First-principles data

Mg4ZnS5 [R3m], +0.75% uniaxial strain along [11-20]
functional: DFT-HSE06
cell parameter a: 3.961 Å
cell length c: 48.58 Å
density: 2.424 g/cm³
mean NN distance: 2.416 Å
shortest S–neighbor distance in the first coordination shell: 2.349 Å
longest center-to-vertex distance in the S coordination polyhedron: 2.452 Å

monoclinic Sr$_2$BiSbO$_4$BrCl [Pm], at 2 GPa
functional: DFT-HSE06
theoretical lowest direct bandgap: 4.808 eV

trigonal Nb$_2$Co$_4$Pt$_3$ [P-3m1]
functional: SevenNet-l3i5 (machine-learned potential)
mean atomic volume: 14 Å³/atom

tetragonal MnNiGa$_2$ [P4/mmm]
functional: DFT-PBEsol
mean atomic volume: 12 Å³/atom

Ga2Se3 [P61], +1% biaxial strain in the (10-10) plane
functional: B1WC
theoretical lowest direct bandgap: 1.858 eV
experiment: unstrained Ga2Se3 (α, sphalerite, F-43m): smallest direct gap 2.1 eV

monoclinic Cd$_5$HgS$_3$Te$_3$ [Cm]
functional: PET-MAD-S 1.6 (machine-learned potential)
G$_{VRH}$: 13.74 GPa
VRH-averaged elastic modulus E: 37.51 GPa
Poisson's ratio from the Hill-averaged bulk and shear moduli: 0.365
polycrystalline P-wave velocity: 3.364 km s⁻¹
transverse acoustic velocity v$_T$ in polycrystalline form: 1.552 km s⁻¹
Debye temperature (elastic): 167.3 K

rhombohedral LiVSe$_2$ [R3m]
functional: DFT-PBEsol
mean atomic volume: 16 Å³/atom

BaPdAs [P-6m2]
functional: sX-LDA
mean atomic volume: 25 Å³/atom